{"formula": "regular Si-Ge bond near the interface of SiO2 on Ge(001)", "case": "0.2 Å into the amorphous SiO2 from interface 2, total charge 0, reaction: Si-Ge + H2 → Si-H + H-Ge", "xc": "HSE06 + transition-state theory with a kT/h prefactor", "remark": "one path at one site in one model; not checked against measurements", "common logarithm of the zero-point-corrected back-reaction rate in s⁻¹ at 125 °C": -2.4, "common logarithm of the zero-point-corrected back-reaction rate in s⁻¹ at 400 °C": 4.1}
{"formula": "gas-phase dissociative ionization e⁻ + RhCp(py) → RhCp + pyridine⁺ + 2 e⁻", "case": "py: pyridine", "xc": "r²SCAN-D4//ωB97X-D3(BJ)", "remark": "not checked against measurements", "0 K thermochemical threshold energy [eV]": 11.11}
{"formula": "Pd₂Al₃", "sg": "#164", "case": "off-center N_Pd", "xc": "LAK + defect scattering theory", "remark": "not checked against measurements", "Tr(Δρ_0)/(3c) (c → 0) [μΩ cm per at.%]": 26.9}
{"formula": "gaseous SiFBrI", "case": "name: bromofluoroiodosilyl radical", "xc": "ωB97M-V//ωB97X-D3(BJ)", "contribution of silicon 3s atomic orbitals to the molecular orbital holding the excess electron in the relaxed anion [%]": 27, "contribution of iodine 5p atomic orbitals to the molecular orbital holding the excess electron in the relaxed anion [%]": 26, "contribution of silicon 3p atomic orbitals to the molecular orbital holding the excess electron in the relaxed anion [%]": 25, "contribution of bromine 4p atomic orbitals to the molecular orbital holding the excess electron in the relaxed anion [%]": 15, "contribution of fluorine 2p atomic orbitals to the molecular orbital holding the excess electron in the relaxed anion [%]": 4, "√⟨r²⟩ of the excess-electron orbital at the anion's equilibrium structure [angstrom]": 2.2}
{"formula": "otherwise clean Si(001)-2×1, strained by +3.0% in its plane", "case": "reaction SiH2Cl* → SiHCl* + H* (decomposition of an adsorbed fragment; the group's H moves to a surface Si atom that is three or more bonds from its site, and its Si atom bonds to a surface Si atom that is two bonds from its site) at the two atoms of one dimer (Si-SiH2Cl and Si-Cl), 2.51 nm² cell", "xc": "r²SCAN+rVV10", "remark": "a bare dimer is flat rather than buckled in some state; on this stretched face a flat dimer may be lower", "length of the newly formed H-Si bond in the product [angstrom]": 1.49, "Si-Si bond length of the newly formed bond in the product [angstrom]": 2.41}
{"formula": "C_1 on Pd(111)", "xc": "PBEsol", "remark": "not checked against measurements", "E_ad, free-atom reference (negative for exothermic adsorption) [eV]": -7.680}
{"formula": "bare Cu(111) slab", "case": "one impact of a neutral 35 eV Ar atom, perpendicular impact on a slab at 0 K, lateral offsets of 0.71 and 1.90 Å from two uppermost Cu atoms, depth positive below the highest host atom and negative above", "xc": "r²SCAN molecular dynamics", "remark": "one trajectory, not a mean", "distance between the projectile and the closest atom at time 29.8 fs [angstrom]": 1.69, "distance between the projectile and the closest atom at time 43 fs [angstrom]": 1.79, "distance between the projectile and the closest atom at time 69 fs [angstrom]": 2.78, "distance between the projectile and the closest atom at time 81.4 fs [angstrom]": 3.06, "distance between the projectile and the closest atom at time 93.6 fs [angstrom]": 3.45, "distance between the projectile and the closest atom at time 118 fs [angstrom]": 4.42}
{"formula": "Cl substituting for Al at the metastable form of the coincidence interface of Al3Sc(111) with N-terminated wurtzite AlN(000-1)", "case": "area per solute 1.16 nm², supercell with 4:13 surface cells, rotation angle 13.9°, in-plane strains in AlN of 3.2% and 3.2%", "xc": "r2SCAN", "remark": "not checked against measurements; an idealized interface, with no sites tried inside the AlN; the clean interface may be only metastable; the fracture surfaces are metastable; the conductor would break within itself first", "surface segregation energy of a substitutional solute from bulk Al₃Sc onto the Al₃Sc fracture surface (< 0 when bound) [eV]": -4.82}